Calculated properties

Formula & Functional & Remark & Conduction offset (film less substrate) [eV] \\
\hline
lead selenide (100) on a tin dioxide (100) substrate & r²SCAN+rVV10 with HSE06 band edges & this method missed its lab check & 0.91 \\
bismuth oxytelluride (103) on a sodium bromide (100) substrate & r²SCAN+rVV10 with HSE06 band edges & - & -3.04 \\
lead selenide (111) on a rhombohedral gallium oxide (0001) substrate & r²SCAN+rVV10 with HSE06 band edges & this method missed its lab check & -0.92 \\
R-3m GeSb2Te4(0001) on P2/c YTaO4(001) & r²SCAN+rVV10 with HSE06 band edges & this method missed its lab check & -1.96 \\
lead telluride (100) on a barium triselenide (001) substrate & r²SCAN+rVV10 with HSE06 band edges & this method missed its lab check & -0.25 \\
SiGe (110) on a zinc tin phosphide (110) substrate & r²SCAN+rVV10 with dielectric-dependent hybrid r²SCAN band edges & not checked against measurements & -0.23 \\
cubic zirconia (111) on a GST124 (0001) substrate & r²SCAN+rVV10 with HSE06 band edges & this method missed its lab check & 1.90 \\
F-43m SiGe(110) on F-43m AlP(110) & r²SCAN+rVV10 with HSE06 band edges & not checked against measurements & 0.35 \\
tin selenide (010) (Cmcm) on a PZT 50/50 (110) [perovskite (100)] substrate & r²SCAN+rVV10 with HSE06 band edges & - & -0.80 \\
lead selenide (100) on a BaAl$_2$Te$_4$ (100) substrate & r²SCAN+rVV10 with HSE06 band edges & this method missed its lab check & -0.67 \\
F-43m BeS(111)A on F-43m BAs(111)B, fit 4 & HSE06 & not checked against measurements & 0.45 \\
dysprosium oxide (110) on a Bi$_{12}$GeO$_{20}$ (110) substrate & r²SCAN+rVV10 with HSE06 band edges & 4f levels left out; this method missed its lab check & 2.05 \\
BiAlO$_3$ (11$\bar{2}$0) on a calcium fluoride (110) substrate & r²SCAN+rVV10 with HSE06 band edges & - & -2.99 \\
I4mm Pb2ZrTiO6(110) [perovskite (100)] on R3m InGaZnO4(11-20) & r²SCAN+rVV10 with HSE06 band edges & this method missed its lab check & 0.92 \\
P-4m2 CdZnTe2(100) [zincblende (110)] on Pm-3m CsPbF3(100) & r²SCAN+rVV10 with HSE06 band edges & this method missed its lab check & -1.56 \\
Amm2 BaTiO3(010) on P21/m Bi2In4S9(001) & r²SCAN+rVV10 with HSE06 band edges & this method missed its lab check & -0.43 \\
Pm-3m CsCl(100) on I4mm Pb2ZrTiO6(110) [perovskite (100)] & r²SCAN+rVV10 with HSE06 band edges & this method missed its lab check & 0.90 \\
R-3m GeSb2Te4(0001) on R-3m CdCN2(01-12) & r²SCAN+rVV10 with HSE06 band edges & this method missed its lab check & -2.47 \\
cesium sulfide (001) on a bismuth indate (100) substrate & r²SCAN+rVV10 with HSE06 band edges & this method missed its lab check & 0.46 \\
lead iodide (0001) [4H polytype] on an aluminum arsenide (110) substrate & r²SCAN+rVV10 with HSE06 band edges & this method missed its lab check & -0.82 \\
Si$_3$Ge (112) [diamond structure (110)] on a copper aluminum disulfide (110) substrate & HSE06 & not checked against measurements & -0.82 \\
bismuth oxyfluoride (001) on a lead selenide (100) substrate & r²SCAN+rVV10 with HSE06 band edges & this method missed its lab check & 0.62 \\
P31c Si3N4(10-10) on R-3m GeSb2Te4(0001) & r²SCAN+rVV10 with HSE06 band edges & this method missed its lab check & 3.99 \\
bismuth niobate (010) on a lead zirconate (011) substrate & r²SCAN+rVV10 with HSE06 band edges & this method missed its lab check & 0.00 \\
Bi$_2$Se$_3$O$_{10}$ (11$\bar{1}$) on a lithium tantalate (11$\bar{2}$0) substrate & r²SCAN+rVV10 with HSE06 band edges & this method missed its lab check & -0.39 \\